Q: What does DFT-PBEsol give for ScZn2 (P63/mmc, #194) (after r2SCAN structural relaxation)?
A: The a-axis ρ₀λ figure of merit in the constant-mean-free-path approximation is 11.6 ×10⁻¹⁶ Ω m², the c-axis ρ₀λ figure of merit in the constant-mean-free-path approximation is 15.3 ×10⁻¹⁶ Ω m² and the ρ×λ figure of merit (constant mean free path, from the isotropic average of the conductivity tensor) is 12.7 ×10⁻¹⁶ Ω m².

Q: What does DFT-PBEsol give for Sc3NiC4 (Immm, #71) (structure optimized with r2SCAN, axes chosen so that c > b > a)?
A: The a-axis ρ₀λ figure of merit in the constant-mean-free-path approximation is 17.8 ×10⁻¹⁶ Ω m², the resistivity–mean free path product for transport along b, constant-λ approximation is 20.2 ×10⁻¹⁶ Ω m², the c-axis ρ₀λ figure of merit in the constant-mean-free-path approximation is 46.4 ×10⁻¹⁶ Ω m² and the ρ×λ figure of merit (constant mean free path, from the isotropic average of the conductivity tensor) is 23.6 ×10⁻¹⁶ Ω m².

Q: What does DFT-PBEsol give for NaBa2O (Cmme, #67) (r2SCAN-relaxed structure, a < c < b) (remark: without dispersion, so weakly bound layers or chains may lie too far apart)?
A: The a-axis ρ₀λ figure of merit in the constant-mean-free-path approximation is 41.0 ×10⁻¹⁶ Ω m², the resistivity–mean free path product for transport along b, constant-λ approximation is 32.8 ×10⁻¹⁶ Ω m², the c-axis ρ₀λ figure of merit in the constant-mean-free-path approximation is 48.9 ×10⁻¹⁶ Ω m² and the ρ×λ figure of merit (constant mean free path, from the isotropic average of the conductivity tensor) is 39.9 ×10⁻¹⁶ Ω m².

Q: What does DFT (r2SCAN) give for NiSb3 (Im-3) (r2SCAN structure)?
A: The product of bulk resistivity and electron mean free path, ρ₀λ, for constant mean free path is 17.2 ×10⁻¹⁶ Ω m².

Q: What does hybrid DFT (HSE06) give for L12 Cu3Au (Pm-3m) (r2SCAN structure)?
A: The product of bulk resistivity and electron mean free path, ρ₀λ, for constant mean free path is 9.50 ×10⁻¹⁶ Ω m².

Task: estimate the LAK result for H-phase Ti2CS (after r2SCAN structural relaxation).
Answer: a-axis ρ₀λ figure of merit in the constant-mean-free-path approximation 25.6 ×10⁻¹⁶ Ω m², c-axis ρ₀λ figure of merit in the constant-mean-free-path approximation 37.0 ×10⁻¹⁶ Ω m² and ρ×λ figure of merit (constant mean free path, from the isotropic average of the conductivity tensor) 28.6 ×10⁻¹⁶ Ω m²

Q: What does r²SCAN+SOC give for B32 LiCd (after r2SCAN structural relaxation)?
A: The product of bulk resistivity and electron mean free path, ρ₀λ, for constant mean free path is 10.2 ×10⁻¹⁶ Ω m².

Q: What does LAK give for Sc2Pt3Si2 (Pbam, #55) (at the r2SCAN equilibrium geometry, lattice constants ordered c < a < b)?
A: The a-axis ρ₀λ figure of merit in the constant-mean-free-path approximation is 121 ×10⁻¹⁶ Ω m², the resistivity–mean free path product for transport along b, constant-λ approximation is 50.7 ×10⁻¹⁶ Ω m², the c-axis ρ₀λ figure of merit in the constant-mean-free-path approximation is 36.1 ×10⁻¹⁶ Ω m² and the ρ×λ figure of merit (constant mean free path, from the isotropic average of the conductivity tensor) is 53.9 ×10⁻¹⁶ Ω m².

Task: estimate the r²SCAN+SOC result for Re2N (P63/mmc, #194) (after r2SCAN structural relaxation).
Answer: a-axis ρ₀λ figure of merit in the constant-mean-free-path approximation 10.0 ×10⁻¹⁶ Ω m², c-axis ρ₀λ figure of merit in the constant-mean-free-path approximation 14.4 ×10⁻¹⁶ Ω m² and ρ×λ figure of merit (constant mean free path, from the isotropic average of the conductivity tensor) 11.2 ×10⁻¹⁶ Ω m²

Q: What does DFT (r2SCAN) give for CaPdCd2 (Pnma, #62) (at the r2SCAN equilibrium geometry, lattice constants ordered c < a < b)?
A: The a-axis ρ₀λ figure of merit in the constant-mean-free-path approximation is 16.7 ×10⁻¹⁶ Ω m², the resistivity–mean free path product for transport along b, constant-λ approximation is 13.7 ×10⁻¹⁶ Ω m², the c-axis ρ₀λ figure of merit in the constant-mean-free-path approximation is 19.3 ×10⁻¹⁶ Ω m² and the ρ×λ figure of merit (constant mean free path, from the isotropic average of the conductivity tensor) is 16.2 ×10⁻¹⁶ Ω m².

Q: What does DFT-PBEsol give for Au (Fm-3m) (remark: not checked against measurements)?
A: The product of bulk resistivity and electron mean free path, ρ₀λ, for constant mean free path is 8.37 ×10⁻¹⁶ Ω m².

Task: estimate the LAK result for nickeline (NiAs) (P63/mmc) (r2SCAN structure) (remark: the lattice has imaginary phonons at 295 K in one or more functionals).
Answer: a-axis ρ₀λ figure of merit in the constant-mean-free-path approximation 9.43 ×10⁻¹⁶ Ω m², c-axis ρ₀λ figure of merit in the constant-mean-free-path approximation 8.02 ×10⁻¹⁶ Ω m² and ρ×λ figure of merit (constant mean free path, from the isotropic average of the conductivity tensor) 8.91 ×10⁻¹⁶ Ω m²

Q: What does LAK give for Li2MgTl (Fm-3m, #225) (after r2SCAN structural relaxation)?
A: The product of bulk resistivity and electron mean free path, ρ₀λ, for constant mean free path is 11.4 ×10⁻¹⁶ Ω m².

Q: What does DFT-PBEsol give for CaRh2Ge2 (I4/mmm) (r2SCAN structure)?
A: The a-axis ρ₀λ figure of merit in the constant-mean-free-path approximation is 21.1 ×10⁻¹⁶ Ω m², the c-axis ρ₀λ figure of merit in the constant-mean-free-path approximation is 13.9 ×10⁻¹⁶ Ω m² and the ρ×λ figure of merit (constant mean free path, from the isotropic average of the conductivity tensor) is 18.0 ×10⁻¹⁶ Ω m².

Task: estimate the hybrid DFT (HSE06) result for CaPd5 (P6/mmm, #191) (remark: not checked against measurements; this method has a lower state, which isn't used).
Answer: a-axis ρ₀λ figure of merit in the constant-mean-free-path approximation 13.2 ×10⁻¹⁶ Ω m², c-axis ρ₀λ figure of merit in the constant-mean-free-path approximation 7.14 ×10⁻¹⁶ Ω m² and direction-averaged ρ₀λ product (constant mean free path approximation) 10.3 ×10⁻¹⁶ Ω m²

Task: estimate the DFT (r2SCAN) result for hexagonal vanadium disilicide (after r2SCAN structural relaxation).
Answer: a-axis ρ₀λ figure of merit in the constant-mean-free-path approximation 18.1 ×10⁻¹⁶ Ω m², c-axis ρ₀λ figure of merit in the constant-mean-free-path approximation 16.6 ×10⁻¹⁶ Ω m² and ρ×λ figure of merit (constant mean free path, from the isotropic average of the conductivity tensor) 17.5 ×10⁻¹⁶ Ω m²

Task: estimate the LAK result for ε-nickel nitride (after r2SCAN structural relaxation).
Answer: a-axis ρ₀λ figure of merit in the constant-mean-free-path approximation 19.9 ×10⁻¹⁶ Ω m², c-axis ρ₀λ figure of merit in the constant-mean-free-path approximation 9.80 ×10⁻¹⁶ Ω m² and ρ×λ figure of merit (constant mean free path, from the isotropic average of the conductivity tensor) 14.8 ×10⁻¹⁶ Ω m²

Task: estimate the LAK result for Zr5Sn4 (P63/mcm, #193) (after r2SCAN structural relaxation).
Answer: a-axis ρ₀λ figure of merit in the constant-mean-free-path approximation 32.5 ×10⁻¹⁶ Ω m², c-axis ρ₀λ figure of merit in the constant-mean-free-path approximation 15.2 ×10⁻¹⁶ Ω m² and ρ×λ figure of merit (constant mean free path, from the isotropic average of the conductivity tensor) 23.6 ×10⁻¹⁶ Ω m²

Q: What does LAK give for SrPd2Si2 (I4/mmm, #139) (after r2SCAN structural relaxation)?
A: The a-axis ρ₀λ figure of merit in the constant-mean-free-path approximation is 10.8 ×10⁻¹⁶ Ω m², the c-axis ρ₀λ figure of merit in the constant-mean-free-path approximation is 11.7 ×10⁻¹⁶ Ω m² and the ρ×λ figure of merit (constant mean free path, from the isotropic average of the conductivity tensor) is 11.1 ×10⁻¹⁶ Ω m².

Q: What does DFT (r2SCAN) give for orthorhombic platinum silicide (DFT-r2SCAN optimised structure, b0 < a0 < c0) (remark: the lattice has imaginary phonons at 295 K in one or more functionals)?
A: The a-axis ρ₀λ figure of merit in the constant-mean-free-path approximation is 15.3 ×10⁻¹⁶ Ω m², the resistivity–mean free path product for transport along b, constant-λ approximation is 17.1 ×10⁻¹⁶ Ω m², the c-axis ρ₀λ figure of merit in the constant-mean-free-path approximation is 18.8 ×10⁻¹⁶ Ω m² and the ρ×λ figure of merit (constant mean free path, from the isotropic average of the conductivity tensor) is 16.9 ×10⁻¹⁶ Ω m².

Task: estimate the LAK result for cubic Laves phase YIr2 (after r2SCAN structural relaxation).
Answer: product of bulk resistivity and electron mean free path, ρ₀λ, for constant mean free path 25.1 ×10⁻¹⁶ Ω m²

Q: What does r²SCAN+SOC give for LaCuPb (P63/mmc, #194) (after r2SCAN structural relaxation)?
A: The a-axis ρ₀λ figure of merit in the constant-mean-free-path approximation is 51.1 ×10⁻¹⁶ Ω m², the c-axis ρ₀λ figure of merit in the constant-mean-free-path approximation is 116 ×10⁻¹⁶ Ω m² and the ρ×λ figure of merit (constant mean free path, from the isotropic average of the conductivity tensor) is 62.8 ×10⁻¹⁶ Ω m².

Task: estimate the r²SCAN+SOC result for ZrNiGa (P-62m, #189) (after r2SCAN structural relaxation).
Answer: a-axis ρ₀λ figure of merit in the constant-mean-free-path approximation 224 ×10⁻¹⁶ Ω m², c-axis ρ₀λ figure of merit in the constant-mean-free-path approximation 9.06 ×10⁻¹⁶ Ω m² and ρ×λ figure of merit (constant mean free path, from the isotropic average of the conductivity tensor) 25.1 ×10⁻¹⁶ Ω m²

Q: What does hybrid DFT (HSE06) give for B19 AuCd (DFT-r2SCAN optimised structure, b0 < a0 < c0)?
A: The a-axis ρ₀λ figure of merit in the constant-mean-free-path approximation is 9.03 ×10⁻¹⁶ Ω m², the resistivity–mean free path product for transport along b, constant-λ approximation is 9.43 ×10⁻¹⁶ Ω m², the c-axis ρ₀λ figure of merit in the constant-mean-free-path approximation is 9.85 ×10⁻¹⁶ Ω m² and the ρ×λ figure of merit (constant mean free path, from the isotropic average of the conductivity tensor) is 9.42 ×10⁻¹⁶ Ω m².